DFT results

[r2SCAN+rVV10] CoCp(CO)2 adsorbed on bare C54-TiSi2(001), coverage 0.64 per nm², intact (remark: the thin slab distorts; the surface is metastable, as it has a lower form; at best metastable, as a reacted form is lower in r2SCAN+rVV10; a bond of the surface opens): largest C-O bond length change, adsorbed minus free molecule = 0.339 Å, largest Co-C bond length change, adsorbed minus free molecule = 0.242 Å, largest change in C-C bond length on adsorption = 0.012 Å